Computed values

Q: What does HISS give for N on O's site near the interface of amorphous HfO2 on amorphous InGaZn4O7 (1.9 Å into the amorphous InGaZn4O7 from interface 2, at a site bonded to 1 Ga + 1 In + 2 Zn) (remark: one site in one model; a nearby site is lower; a lower state of another sort isn't counted; includes a wider rearrangement of the stack; not converged with the cell's size; the same calculation in HSE06 missed its lab check)?
A: The E(+5/-1) − EV, with EV of amorphous InGaZn4O7 is 2.34 eV.